crystal, space group, expt., method, calculated band gap [eV]
YI2, "P-3m1, trigonal", -, r²SCAN+rVV10, 0.00
MgCdAs4, Pc, -, G0W0 with spin-orbit coupling, 1.90
Na3SrBiO5, C2/m, -, HSE06 hybrid DFT, 2.98
Fe8BeBAs4, "I422, tetragonal", -, r2SCAN meta-GGA, 0.00
Ca3N2, C2/m, "Ca3N2 (α, anti-bixbyite, Ia-3): band gap 1.55 eV", HSE06 hybrid DFT, 1.22
In16Ga15Si2P31, "Pm, monoclinic", -, r²SCANh, 0.65
ordered BeTe0.5Se0.5, "Cmmm, orthorhombic", -, HSE06 hybrid DFT, 3.09
YbCl2, P42/mnm, -, HSE06 hybrid DFT, 3.20